First-principles data

- ScNi2Si2 (I4/mmm, tetragonal), neutral missing scandium atom, 25-atom host supercell: PBE density of states within about 0.4 eV of the Fermi energy 0.673 states/eV per atom